- Ta2Ti2P3N (I4/mmm): r2SCAN+rVV10 (remark: doubtful: it includes the strain energy of another functional's geometry) enthalpy of mixing ΔH_mix from the P4/mmm end members TaTiN2 and TaTiP2 195.6 meV atom⁻¹